{"formula": "CdCa₂SrF₈", "sg": "Pmmm, no. 47", "xc": "HSE06", "theoretical electronic band gap [eV]": 7.31}
{"formula": "Pd₃SrSb", "sg": "Imma, no. 74", "xc": "r²SCAN", "ε1 at 633 nm": -1.2, "Im(ε) at 633 nm": 16}